Simulation summary

Calculations on Cd<sub>2</sub>HgO<sub>3</sub> (Cc) with r2SCAN+D4 (remark: doubtful: it includes the strain energy of another functional's geometry) yield an energy of mixing from HgO and CdO in the C2/c structure of 29.15 meV/atom.